Crystal  Space group  Case  Functional  Remark  Result
LiBa2GaS4  P21/m  electrons  r2SCAN + spin-orbit coupling  -  highest power factor over relaxation time (with a coefficient of at least 100 microvolt per K, 900 K) 17 ×10¹⁰ W/(m K² s)
SnAg₂SrS₄  No. 23  electrons  r2SCAN + spin-orbit coupling  The undoped crystal's own electrons and holes change the coefficient by 10 μV/K or more up to 10¹⁸ per cm³ at 900 K, and the second set's often at heavier doping and lower temperature too. Those values hang on the gap, and on giving electrons and holes the same relaxation time. r2SCAN usually makes a gap too narrow. HSE06 gives these bands a gap of 1.11 eV  highest power factor over relaxation time (300 K) 2.4 ×10¹⁰ W/(m K² s); highest power factor over relaxation time (600 K) 6.3 ×10¹⁰ W/(m K² s); highest power factor over relaxation time (900 K) 10 ×10¹⁰ W/(m K² s)